DFT results

HfTiZr2O8 [P-42m], +3% uniaxial strain along [001] by DFT (PBE) (remark: doubtful) -> largest O–ligand distance in the first coordination shell 2.185 Å
Ba2SrTi3O9 [Cmm2], -3.6% biaxial strain in the (010) plane by DFT (PBEsol) -> largest O–ligand distance in the first coordination shell 1.975 Å, ε⊥ (normal to the (010) plane) 2.258 %
ramsdellite manganese(IV) oxide, ε_biax = +3% in the (001) plane by DFT (PBE) -> largest O–ligand distance in the first coordination shell 1.939 Å, ε⊥ (normal to the (001) plane) -3.946 %
Ag3Cu5O4 [Cm], +1.6% uniaxial strain along [001] by DFT (PBEsol) -> largest O–ligand distance in the first coordination shell 1.841 Å, average transverse strain -0.808 %
divanadium pentoxide [P-1], ε_biax = +1% in the (100) plane by PBE+D3(BJ) -> largest O–ligand distance in the first coordination shell 2.021 Å, ε⊥ (normal to the (100) plane) -1.791 %
CdZn6O7 [Imm2], ε_biax = +1.6% in the (010) plane by DFT (PBEsol) -> largest O–ligand distance in the first coordination shell 2.190 Å, ε⊥ (normal to the (010) plane) -1.604 %
strontium zinc tungstate [P2_1/c], ε_biax = -2% in the (001) plane by DFT-LDA -> largest O–ligand distance in the first coordination shell 2.125 Å, ε⊥ (normal to the (001) plane) 2.519 %
InGaO3 [Cm], -0.8% uniaxial strain along [001] by DFT (PBEsol) -> largest O–ligand distance in the first coordination shell 2.192 Å, average transverse strain 0.406 %
TaNbO5 [Pmm2] by DFT (PBE) -> largest O–ligand distance in the first coordination shell 2.188 Å
beta-lutetium disilicate, [100] axis strained uniaxially by +1.2% by DFT (PBEsol) -> largest O–ligand distance in the first coordination shell 1.642 Å, average transverse strain -0.408 %
TiIr3O8 [C2/m], [010] axis strained uniaxially by +3.6% by DFT (PBEsol) -> largest O–ligand distance in the first coordination shell 2.023 Å, average transverse strain -1.331 %
zabuyelite (dilithium carbonate), ε_biax = +1.6% in the (001) plane by DFT (PBEsol) -> largest O–ligand distance in the first coordination shell 1.303 Å, ε⊥ (normal to the (001) plane) -2.716 %